{"formula": "aqueous oxidation of the Si-P bond of SiH2(OH)-PH2 (a cluster model of phosphorus-doped silicon) by H2O2 with HF", "case": "3 further explicit waters, etchant at 1 mol/L, its parts already together, multistep oxidation", "xc": "LC-ωPBE-D3(BJ)/SMD//B3LYP-D4", "remark": "this method missed its lab check; the change with temperature is unreliable", "decadic logarithm of the Eyring–Polanyi rate per bond in s⁻¹ at 80 °C with the pre-formed etchant complex at 1 mol dm⁻³": -5.0}
{"formula": "aqueous In(OH)2(H2O)-AsH2 + OH⁻ reaction (In–As cleavage, InAs cluster model)", "case": "1 further explicit water, etchant at 1 mol/L, hydrolysis", "xc": "DLPNO-CCSD(T)/CBS//B3LYP-D4 plus ωB97M-V/SMD solvation", "remark": "this method missed its lab check; the change with temperature is unreliable; the metal has fewer neighbors than in many solids, so may react far more easily than its film; the metal may hold too few waters; with so few waters the barrier may be far off; ωB97M-V's barriers on metals are below measured ones", "log10(k_Eyring/s⁻¹) per bond at 80 °C with 1 mol/L etchant": -2.9}
{"formula": "aqueous cleavage of the Si-B bond of SiH2(OH)-BH3⁻ (a cluster model of boron-doped silicon) by acid hydrolysis with H3O⁺", "case": "3 further explicit waters, etchant at 1 mol/L, direct path with no adduct", "xc": "r2SCAN-D4/SMD//B3LYP-D4", "remark": "this method missed its lab check; the change with temperature is unreliable; probably too high, as the hydronium must stay beside the bond", "log10(k_Eyring/s⁻¹) per bond at 80 °C with 1 mol/L etchant": 2.6, "log10(k_Eyring/s⁻¹) per bond at 160 °C with 1 mol/L etchant": 2.9}
{"formula": "silicon nitride Si-N scission by HF2⁻ with NH4⁺ (aqueous, cluster model Si(NH2)(OH)2-N(SiH3)2)", "case": "3 further explicit waters, etchant at 1 mol/L, its parts already together, associative path", "xc": "ωB97M-V/C-PCM//B3LYP-D4", "remark": "this method missed its lab check; the change with temperature is unreliable; probably overstates the barrier, as another protonated group would leave first; ωB97M-V's Si-N barriers are far below those from measured etch rates", "decadic logarithm of the Eyring–Polanyi rate per bond in s⁻¹ at 80 °C with the pre-formed etchant complex at 1 mol dm⁻³": 6.1}
{"formula": "the aqueous cleavage of the Al-O bond of [Al(OH)3-OSi(OH)3]⁻ (a cluster model of a silicate of Al) by H2O2 (keeping its O-O bond)", "case": "3 further explicit waters, etchant at 1 mol/L, a path on which the metal first binds the new group", "xc": "PBE0-D3(BJ)/SMD//B3LYP-D4", "remark": "this method missed its lab check; the metal has fewer neighbors than in many solids, so may react far more easily than its film; the metal may hold too few waters; ωB97M-V's barriers on metals are below measured ones; forms with a further bridge, which can be much lower, were left out", "log10(k_Eyring/s⁻¹) per bond at 25 °C with 1 mol/L etchant": 0.2}
{"formula": "the aqueous oxidation of the Si-Si bond of SiHF-Si on an edge of a ten-atom cage cut from silicon and capped with H, as on a (100) face (a cluster model of silicon) by ClO⁻", "case": "3 further explicit waters, etchant at 1 mol/L, multistep oxidation", "xc": "r2SCAN-D4/SMD//B3LYP-D4", "remark": "this method missed its lab check; the change with temperature is unreliable; only the oxidant's O transfer was searched, and its Cl transfer may be much faster", "log10(k_Eyring/s⁻¹) per bond at 80 °C with 1 mol/L etchant": 5.2}
{"formula": "Mo–O bond cleavage in MoO2(OH)-OMoO2OH (a cluster model of MoO3) by HF in aqueous solution", "case": "3 further explicit waters, etchant at 1 mol/L, a path on which the metal first binds the new group", "xc": "r2SCAN-D4/SMD//B3LYP-D4", "remark": "this method missed its lab check; the change with temperature is unreliable; the metal has fewer neighbors than in many solids, so may react far more easily than its film; the metal may hold too few waters; ωB97M-V's barriers on metals are below measured ones; forms with a further bridge, which can be much lower, were left out", "log10(k_Eyring/s⁻¹) per bond at 80 °C with 1 mol/L etchant": 8.2}
{"formula": "wet-etch step in which OH⁻, with N(CH3)4⁺ present, breaks the Si-Si bond of SiF-Si at a corner of a ten-atom silicon cluster terminated by H (cluster model of the (111) Si face), in aqueous solution", "case": "3 further explicit waters, etchant at 1 mol/L, its parts already together, associative path", "xc": "r2SCAN-D4/SMD//B3LYP-D4", "remark": "this method missed its lab check; the change with temperature is unreliable", "decadic logarithm of the Eyring–Polanyi rate per bond in s⁻¹ at 80 °C with the pre-formed etchant complex at 1 mol dm⁻³": 5.0}
{"formula": "aqueous reaction in which H2O2 combined with HCl oxidizes the silicon–silicon bond of SiH(SiH3)2-SiH3 (a molecular model of silicon)", "case": "3 further explicit waters, etchant at 1 mol/L, its parts already together, one-step oxidation", "xc": "LC-ωPBE-D3(BJ)/SMD//B3LYP-D4", "remark": "this method missed its lab check", "decadic logarithm of the Eyring–Polanyi rate per bond in s⁻¹ at 25 °C with the pre-formed etchant complex at 1 mol dm⁻³": -15.7}
{"formula": "the aqueous cleavage of the Ge-Ge bond of Ge(OH)-Ge at a corner of a ten-atom cage cut from germanium and capped with H, as on a (111) face (a cluster model of germanium) by F⁻", "case": "3 further explicit waters, etchant at 1 mol/L, direct path with no adduct", "xc": "PBE0-D3(BJ)/SMD//B3LYP-D4", "remark": "this method missed its lab check; the change with temperature is unreliable; ωB97M-V's barriers for Ge and SiGe are far above those from measured etch rates", "log10(k_Eyring/s⁻¹) per bond at 80 °C with 1 mol/L etchant": -9.6}
{"formula": "the aqueous cleavage of the Ge-O bond of Ge(OH)3-OGe(OH)3 (a cluster model of GeO2) by F⁻", "case": "2 further explicit waters, etchant at 1 mol/L, associative path", "xc": "ωB97M-V/C-PCM//B3LYP-D4", "remark": "this method missed its lab check; the change with temperature is unreliable", "log10(k_Eyring/s⁻¹) per bond at 80 °C with 1 mol/L etchant": 4.2}
{"formula": "aqueous H2O2 oxidation, with HCl participating, of the Si–Ge bond in a cluster mimicking SiGe (SiH(GeH3)2-GeH3)", "case": "3 further explicit waters, etchant at 1 mol/L, its parts already together, one-step oxidation", "xc": "r2SCAN-D4/SMD//B3LYP-D4", "remark": "this method missed its lab check; the change with temperature is unreliable; another saddle is lower in this method; ωB97M-V's barriers for Ge and SiGe are far above those from measured etch rates", "decadic logarithm of the Eyring–Polanyi rate per bond in s⁻¹ at 80 °C with the pre-formed etchant complex at 1 mol dm⁻³": -4.7}
{"formula": "the aqueous cleavage of the Ga-N bond of GaCl2(H2O)-NHGa(OH)2(H2O) (a cluster model of GaN) by HF2⁻", "case": "3 further explicit waters, etchant at 1 mol/L, a path on which the metal first binds the new group", "xc": "PBE0-D3(BJ)/SMD//B3LYP-D4", "remark": "this method missed its lab check; the change with temperature is unreliable; the metal has fewer neighbors than in many solids, so may react far more easily than its film; the metal may hold too few waters; ωB97M-V's barriers on metals are below measured ones; forms with a further bridge, which can be much lower, were left out", "log10(k_Eyring/s⁻¹) per bond at 80 °C with 1 mol/L etchant": 5.3}
{"formula": "the aqueous cleavage of the Ga-As bond of Ga(OH)2(H2O)-AsH2 (a cluster model of GaAs) by HF", "case": "no further explicit waters, etchant at 1 mol/L, a path on which the metal first binds the new group", "xc": "LC-ωPBE-D3(BJ)/SMD//B3LYP-D4", "remark": "this method missed its lab check; the change with temperature is unreliable; the metal has fewer neighbors than in many solids, so may react far more easily than its film; the metal may hold too few waters; ωB97M-V's barriers on metals are below measured ones", "log10(k_Eyring/s⁻¹) per bond at 80 °C with 1 mol/L etchant": 2.1}
{"formula": "the aqueous cleavage of the B-O bond of B(OH)F-OSi(OH)3 (a cluster model of borosilicate glass) by water (helped by H3PO4)", "case": "3 further explicit waters, etchant at 1 mol/L, associative path", "xc": "PBE0-D3(BJ)/SMD//B3LYP-D4", "remark": "this method missed its lab check; the change with temperature is unreliable; rough, as its top isn't a saddle", "log10(k_Eyring/s⁻¹) per bond at 80 °C with 1 mol/L etchant": 5.6, "log10(k_Eyring/s⁻¹) per bond at 160 °C with 1 mol/L etchant": 4.9}
{"formula": "aqueous cleavage of the Si-P bond of Si(OH)3-PH2 (a cluster model of phosphorus-doped silicon) by F⁻", "case": "3 further explicit waters, etchant at 1 mol/L, associative path", "xc": "ωB97M-V/C-PCM//B3LYP-D4", "remark": "this method missed its lab check; the change with temperature is unreliable", "log10(k_Eyring/s⁻¹) per bond at 80 °C with 1 mol/L etchant": 6.0}
{"formula": "aqueous reaction Si(NH2)2F-NHSiH3 + HF2⁻ (Si–N scission, SiN_x cluster model)", "case": "6 further explicit waters, etchant at 1 mol/L, associative path", "xc": "PBE0-D3(BJ)/SMD//B3LYP-D4", "remark": "this method missed its lab check; the change with temperature is unreliable; probably overstates the barrier, as another protonated group would leave first; another path, with a much lower barrier, may be taken instead; ωB97M-V's Si-N barriers are far below those from measured etch rates", "log10(k_Eyring/s⁻¹) per bond at 80 °C with 1 mol/L etchant": 4.3}
{"formula": "Si–O bond cleavage in Si(OH)3-OSi(OH)2F (a cluster model of SiO2) by F⁻ in aqueous solution", "case": "3 further explicit waters, etchant at 1 mol/L, associative path", "xc": "PBE0-D3(BJ)/SMD//B3LYP-D4", "remark": "this method missed its lab check; the change with temperature is unreliable", "log10(k_Eyring/s⁻¹) per bond at 80 °C with 1 mol/L etchant": 4.7}
{"formula": "the aqueous oxidation of the Ge-Si bond of Ge(OH)F2-SiH3 (a cluster model of SiGe) by HO2⁻", "case": "3 further explicit waters, etchant at 1 mol/L, multistep oxidation", "xc": "PBE0-D3(BJ)/SMD//B3LYP-D4", "remark": "this method missed its lab check; the change with temperature is unreliable; ωB97M-V's barriers for Ge and SiGe are far above those from measured etch rates", "log10(k_Eyring/s⁻¹) per bond at 80 °C with 1 mol/L etchant": 2.8}
{"formula": "Si(OH)-Si bond at a vertex of a ten-atom silicon cage with H caps, as on Si(111), under aqueous H2O2/HF oxidation", "case": "3 further explicit waters, etchant at 1 mol/L, its parts already together, multistep oxidation", "xc": "LC-ωPBE-D3(BJ)/SMD//B3LYP-D4", "remark": "this method missed its lab check; the change with temperature is unreliable", "decadic logarithm of the Eyring–Polanyi rate per bond in s⁻¹ at 80 °C with the pre-formed etchant complex at 1 mol dm⁻³": -7.1}
{"formula": "aqueous WO2(OH)-OWO2OH + HF2⁻ reaction (W–O cleavage, WO3 cluster model)", "case": "3 further explicit waters, etchant at 1 mol/L, a path on which the metal first binds the new group", "xc": "ωB97M-V/C-PCM//B3LYP-D4", "remark": "this method missed its lab check; the change with temperature is unreliable; the metal has fewer neighbors than in many solids, so may react far more easily than its film; the metal may hold too few waters; ωB97M-V's barriers on metals are below measured ones; forms with a further bridge, which can be much lower, were left out", "log10(k_Eyring/s⁻¹) per bond at 80 °C with 1 mol/L etchant": 4.5}
{"formula": "cleavage by F⁻ with NH4⁺ of the Si–N bond of Si(OSiH3)(NH2)2–NHSiH3, a silicon oxynitride cluster, in aqueous medium", "case": "3 further explicit waters, etchant at 1 mol/L, its parts already together, associative path", "xc": "LC-ωPBE-D3(BJ)/SMD//B3LYP-D4", "remark": "this method missed its lab check; the change with temperature is unreliable; probably overstates the barrier, as another protonated group would leave first; ωB97M-V's Si-N barriers are far below those from measured etch rates", "decadic logarithm of the Eyring–Polanyi rate per bond in s⁻¹ at 80 °C with the pre-formed etchant complex at 1 mol dm⁻³": 4.3}